DFT results

Within r2SCAN-D4//ωB97X-D3(BJ), the electron-induced heterolytic dissociation Ru(CO)(PH3) → Ru(CO)⁻ + PH3⁺ in the gas phase (remark: not checked against measurements; a ground state's spin is unsure) is found to have a thermochemical threshold energy at 0 K of 9.84 eV.
The reaction Si-O + NH3 → Si-NH2 + H-O of one molecule with one Si-O bond in Si27C18O45H54 model of porous organosilicate glass (SiCOH) with two methyls for every three silicon atoms (for a single site chosen for its low-energy product, bond length 1.63 Å, the Si under attack bound to 3 O and 1 C and the departing O to 2 Si at 138° to that bond) was studied in r2SCAN on r2SCAN+rVV10 geometries (remark: barely checked against measurements; the glass is a bond-switching model; probably about 0.2 eV too low, to judge by coupled cluster on molecules), where its transition-state energy (relative to the free gas and the empty glass) equals 1.49 eV and its activation barrier (from the molecule's lowest state beside the bond) equals 1.71 eV.
Within ωB97M-V//ωB97X-D3(BJ), gaseous Te(SiMe3) (name: (trimethylsilyl)tellurium) (remark: not checked against measurements) is found to have a vertical ionization energy of 8.16 eV, an adiabatic ionization energy of 7.92 eV, a vertical electron affinity of 1.97 eV, an adiabatic electron affinity of 2.13 eV and an anion vertical detachment energy of 2.29 eV.
Trihydrido(trimethylamine)aluminium adsorbed on a full inhibitor layer of aniline (bound by aniline → C6H6N* + ½ H2; 1.9 per nm²), less one molecule per cell, on bare Ru(0001) (1.57 nm² cell) was studied in r2SCAN+rVV10 (remark: not checked against measurements), where its molecular adsorption energy (negative if bound) equals -4.31 eV.
Within ωB97M-V//ωB97X-D3(BJ), gaseous MoF3Cl⁻ (quartet, anion of: chlorotrifluoromolybdenum) (remark: the doublet is spin-contaminated, so the true gap may differ much) is found to have an electronic energy of the doublet relative to the quartet of 0.41 eV.
Within PBE0-D3(BJ)//ωB97X-D3(BJ), the gas-phase ion-pair formation e⁻ + MgH(NHMe) → MgH⁻ + NHMe⁺ (rearranged) + e⁻ (remark: not checked against measurements) is found to have a thermochemical threshold energy at 0 K of 8.29 eV.
Within r2SCAN+rVV10, the reaction Si-H + CH3OH → Si-OCH3 + H2 of one molecule with one Si-H bond in amorphous silicon nitride with 20 at.% incorporated H (SiN:H, simulated as Si44N62H26) (at one 1.47 Å bond picked for a low transition state, with the attacked Si bonded to 1 H and 3 N, and the leaving H to 1 Si, at the transition state) (remark: the glass is a bond-switching model) is found to have a Bader charge of the attacked Si of 3.03 e, a Bader charge of the leaving H of -0.48 e, a Bader charge of the molecule's O of -1.30 e and a Bader charge of the transferred H of 0.42 e.
Within DFT (r2SCAN), a Zn atom (bonded to 4 O; 3.49 Å from the defect) at an O vacancy holding one H (charge -1; as H on metal; the missing O was bonded to 1 In, 1 Ga and 1 Zn; nearest metals Ga at 2.0 Å, In at 2.1 Å, Zn at 2.4 Å, In at 3.2 Å and Zn at 3.5 Å) in amorphous 1:1:4 indium-gallium-zinc oxide (remark: such values missed their lab check; a learned potential made the glass; it may ionize in a larger cell; metals trap two of the electrons, and in HSE06 such forms are almost never as stable as charge +1) is found to have a quadrupole coupling C_Q of ⁶⁷Zn of -28.0 MHz and a field-gradient asymmetry η of 0.75.
The etch step (*Si)GeH2F → *SiH + GeHF(g) (GeHF leaving) on Si(111), with one H on each top Si atom (1.15 nm² cell) was studied in HSE06-D3(BJ)//r2SCAN+rVV10 (remark: r2SCAN+rVV10 missed its lab check on desorption; other bonds change too), where its reaction energy (to the separated products) equals 1.71 eV.
A substitutional magnesium impurity at the copper site (Mg_{Cu}) in cuprite (Cu2O) (net charge +1 e) was studied in DFT (r2SCAN), where its Bader charge of Cu (one atom 3.4 Å from the defect's centre, the higher in value of 2 sorts there) equals 0.56 e, its Bader charge of Cu (one atom 3.6 Å from the defect's centre) equals 0.57 e, its Bader charge of Cu (one atom 4.3 Å from the defect's centre) equals 0.54 e, its Bader charge of Cu (one atom 4.4 Å from the defect's centre) equals 0.55 e, its Bader charge of Cu (mean over 2 atoms 4.7 Å from the defect's centre) equals 0.56 e and its Bader charge of Cu (one atom 5.7 Å from the defect's centre) equals 0.58 e.
A pair made of a substitutional fluorine impurity at the oxygen site and a substitutional nitrogen impurity at the oxygen site (F_{O}–N_{O}) in ZnO (charge 0, Cs symmetry, local vibrational mode: the 2nd highest of 4) was studied in RPBE at r2SCAN's lattice (remark: its lab check passed, but had no case like this), where its harmonic wavenumber (72-site cell, one k-point) equals 652 cm-1.
the gas-phase dissociative electron attachment e⁻ + Ag(PMe3) → Ag⁻ + PMe3 was studied in r2SCAN-D4//ωB97X-D3(BJ) (remark: not checked against measurements), where its thermochemical threshold energy at 0 K equals -0.56 eV.